Computed values

Calculations on MgPd3 (P63/mmc, No. 194) with r2SCAN yield a reflectivity (450 nm) of 57 %, a reflectivity (550 nm) of 58 %, a reflectivity (633 nm) of 58 % and a reflectivity (650 nm) of 58 %. With r2SCAN, we obtain for Y2NiSn (P21/m, No. 11) a reflectivity (450 nm) of 42 %, a reflectivity (550 nm) of 52 %, a reflectivity (633 nm) of 54 % and a reflectivity (650 nm) of 53 %. With r2SCAN, we obtain for Zr2VAl (P4/mmm, No. 123) a reflectivity (450 nm) of 57 %, a reflectivity (550 nm) of 54 %, a reflectivity (633 nm) of 53 % and a reflectivity (650 nm) of 53 %. With r2SCAN, we obtain for CaPd2Ag4 (I4/mmm, No. 139) a reflectivity (450 nm) of 48 %, a reflectivity (550 nm) of 56 %, a reflectivity (633 nm) of 63 % and a reflectivity (650 nm) of 64 %.